Simulation summary

Task: estimate the r2SCAN result for X2-yttrium orthosilicate (space group C2/c).
Answer: electron effective mass 0.64 m_e

Task: estimate the r2SCAN+rVV10 result for monoclinic As2 Ba3 S7 (space group C2/c).
Answer: electron effective mass 2.30 m_e

Q: What does r2SCAN+rVV10 give for tetragonal Cl1 I5 Np1 Rb2 (space group I4mm)?
A: The electron effective mass is 6.00 m_e.

Q: What does r2SCAN give for hexagonal As2 Mg1 O6 (space group P63/mcm)?
A: The electron effective mass is 0.40 m_e.

Task: estimate the r2SCAN result for RbLiMoO4 (space group Cc).
Answer: electron effective mass 10.00 m_e

Task: estimate the r2SCAN result for orthorhombic Pd1 Se1 Si1 (space group Pca21).
Answer: electron effective mass 0.14 m_e

Q: What does r2SCAN give for rhombohedral Ca1 O6 Sr2 Te1 (space group R-3)?
A: The electron effective mass is 0.53 m_e.

Task: estimate the r2SCAN result for monoclinic potassium pentafluoroantimonate(III) (space group P21/c).
Answer: electron effective mass 1.70 m_e

Task: estimate the r2SCAN+rVV10 result for monoclinic C22H14BrN3 (space group Cc).
Answer: electron effective mass 36.00 m_e

Q: What does r2SCAN+rVV10 give for triclinic C8H16N2O8S2 (space group P-1)?
A: The electron effective mass is 11.00 m_e.

Task: estimate the r2SCAN result for monoclinic Eu1 N3 Re1 (space group C2/c).
Answer: electron effective mass 1.90 m_e

Task: estimate the r2SCAN+rVV10 result for tetragonal Br4 Cl2 Cs2 Pd1 (space group I4/mmm).
Answer: electron effective mass 0.62 m_e

Task: estimate the r2SCAN+rVV10 result for wurtzite InAs (space group P63mc).
Answer: electron effective mass 0.02 m_e
In experiments on InAs (phase not stated), the electron mass is 0.023 m_e (78 K, extrapolated to zero magnetic field from 10-60 kG, cyclotron resonance).

Q: What does r2SCAN+rVV10 give for monoclinic Bi1 Cl1 I2 (space group C2/m)?
A: The electron effective mass is 0.64 m_e.

Q: What does r2SCAN give for orthorhombic Ba1 N2 V1 (space group Cmce)?
A: The electron effective mass is 2.60 m_e.

Q: What does r2SCAN+U give for triclinic F6 Mn1 Yb1 (space group P-1)?
A: The electron effective mass is 13.00 m_e.

Task: estimate the r2SCAN+rVV10 result for YAgTe2 (space group P3m1).
Answer: electron effective mass 0.68 m_e

Task: estimate the r2SCAN+U result for perovskite manganese titanate.
Answer: electron effective mass 1.30 m_e

Q: What does r2SCAN give for Sr4Zr3O10 (space group I4/mmm)?
A: The electron effective mass is 0.57 m_e.

Task: estimate the r2SCAN+rVV10 result for orthorhombic Cs5 P3 Si1 (space group Pnma).
Answer: electron effective mass 1.70 m_e

Task: estimate the r2SCAN result for monoclinic Ac1 In1 O2 Se1 (space group P21/m).
Answer: electron effective mass 0.34 m_e

Task: estimate the r2SCAN+U+rVV10 result for monoclinic Br6 Cr1 Rh1 (space group C2).
Answer: electron effective mass 2.10 m_e

Task: estimate the r2SCAN result for monoclinic O8 Pb1 Pt1 S2 (space group C2/m).
Answer: electron effective mass 2.00 m_e

Q: What does r2SCAN give for Cu2HgSiSe4 (space group I-42m)?
A: The electron effective mass is 0.08 m_e.

Q: What does r2SCAN give for rhombohedral Au3 F12 Y1 (space group R-3c)?
A: The electron effective mass is 4.20 m_e.

Q: What does r2SCAN give for triclinic Cu1 Na2 O10 Si4 (space group P-1)?
A: The electron effective mass is 18.00 m_e.

Q: What does r2SCAN give for monoclinic Al2 F12 Pb3 (space group P21/c)?
A: The electron effective mass is 1.40 m_e.

Task: estimate the r2SCAN+rVV10 result for orthorhombic Bi1 Ga1 S3 (space group Ama2).
Answer: electron effective mass 0.35 m_e

Q: What does r2SCAN+rVV10 give for RbLi2BiCl6 (space group R-3)?
A: The electron effective mass is 1.30 m_e.

Q: What does r2SCAN+U give for triclinic Ce1 O6 Ti1 V2 (space group P1)?
A: The electron effective mass is 21.00 m_e.

Q: What does r2SCAN give for hexagonal F6 O1 Zn4 (space group P63mc)?
A: The electron effective mass is 0.38 m_e.

Q: What does r2SCAN+rVV10 give for triclinic C15H15N5O3Zn (space group P-1)?
A: The electron effective mass is 20.00 m_e.